rhombohedral In3Al2P3Sb2(11-20) surface (No. 160), 4.2 Å thick layer by HSE06 -> calculated band gap 2.25 eV
Zr2TiMoSe8 (C2/m) by HSE06 -> calculated band gap 0.00 eV
SrPd2Au4 (I4/mmm), (100) surface, 10.4 Å film by HISS -> calculated band gap 0.00 eV
hexagonal V2AlN (No. 194) by HSE06 -> calculated band gap 0.00 eV
cubic Cs2ScAgF6(110) surface (No. 225), 6.3 Å thick layer by r2SCAN -> calculated band gap 3.72 eV
BaAlSnH, (11-20)-oriented film, around 11 Å in thickness, indices relative to the ordered structure's axes by HISS -> calculated band gap 0.65 eV
tetragonal PdNiP(100) surface (No. 129), 14.3 Å thick layer by PBEsol -> calculated band gap 0.00 eV
hexagonal Mg3Ir2RhIn3(10-10) surface (No. 189), 13.2 Å thick layer by HISS -> calculated band gap 0.00 eV
tetragonal Ni3ZnAl2 (No. 123) by HISS -> calculated band gap 0.00 eV
trigonal Y3PBi2 (No. 164) by HSE06 -> calculated band gap 0.00 eV
monoclinic MoVSe4 (No. 6), 2D sheet, layer number N = 1 by PBEsol+DMFT -> calculated band gap 0.00 eV
NiIr2Si2 (C2/m) by BEEF-vdW -> calculated band gap 0.00 eV